With r2SCAN ΔSCF on r2SCAN+rVV10 geometries, we obtain for a surface N atom (bonded to Si, and to W of the adsorbate; 0.1 Å below the adsorbate-free surface's top heavy atom) beside reacted WF6 (split into F4W (on N and Si) and 2 × F (on Si)) on beta-Si<sub>3</sub>N<sub>4</sub> (0001) (clean surface) (coverage = 0.67/nm2) (remark: its lab check passed, but had no case like this; the surface is metastable, as it has a lower form; other products may be lower; less sure, as electrons probably drifted into a level that the hole pulls down) a core-level N 1s binding energy (from the vacuum level of the adsorbate-free surface, calibrated to one measured line) of 404.49 eV, a core-level N 1s binding-energy shift (relative to the substrate's own line) of 1.85 eV and a final-state (screening) part of the N 1s shift (relative to the substrate's own line) of -0.23 eV.